With GAM, we obtain for the (001) surface of ScZrGe (space group P4/nmm) (7.5 Å film) a DOS within ~0.2 eV of E_F of 0.735 states/eV per atom.